First-principles data

Formula, Case, Method, Remark, Result
bare Ru(0001), "reaction [C4H9S]* + TiCl4 → Cl* + [C4H9S]TiCl3 at a full inhibitor layer of butanethiol (bound by BuSH → C4H9S* + ½ H2; 5.7 per nm²), 1.57 nm² cell", optB88-vdW//r2SCAN+rVV10, not checked against measurements; the separated products may be too high, reaction energy between isolated reactants and isolated products 1.66 eV
cyclo[C(CH₂)CHCHCHCH]* → cyclo[C(CH₂)CCHCHCH]* + H* on Si-terminated PtSi(011) (b < a < c), -, optB88-vdW//rev-vdW-DF2, not checked against measurements, ΔE_rxn (species adsorbed separately) 0.43 eV
Cl/Si(001)-(2×1) with ε∥ = +3.0%, "reaction Sn (second layer) + Si (top layer) → Sn (top layer) + Si (second layer) (direct exchange between the top two layers; the two bonded atoms swap places directly, with no adatom or vacancy to help), 2.51 nm² cell", rev-vdW-DF2//r2SCAN+rVV10, not checked against measurements, energy of reaction 0.09 eV
reaction HiPr-amd* → iPr-amd* + H* on Si-terminated NiSi2(111), "HiPr-amd: N,N'-diisopropylacetamidine, iPr-amd: N,N'-diisopropylacetamidinate", r2SCAN+rVV10//rev-vdW-DF2, not checked against measurements, ΔE_rxn (species adsorbed separately) -0.28 eV
elementary step Mo(NH₂)Cl₅* → Mo(HCl)(NH)Cl₄* on β-Mo₂N(001) with Mo/N termination, -, r2SCAN+rVV10//rev-vdW-DF2, this method puts whole depositions too far uphill; may include the slab's own magnetism, ΔE_rxn (species adsorbed separately) 0.61 eV
the reaction CH3NC* → CH2NC* + H* on Ir(111), -, r2SCAN+rVV10//rev-vdW-DF2, not checked against measurements, ΔE_rxn (species adsorbed separately) 0.13 eV
elementary step SiClF₃* → SiClF₂* + F* over the silicon-terminated (021) facet of C49-phase TiSi₂ (axis convention a < c < b), -, rev-vdW-DF2, not checked against measurements, ΔE_rxn (species adsorbed separately) -0.49 eV
dissociation of MoO(OH)Cl₂* into MoO₂Cl₂* and H* on Si-terminated hexagonal MoSi₂(101̄1), -, rev-vdW-DF2, this method puts whole depositions too far uphill, ΔE_rxn (species adsorbed separately) -0.74 eV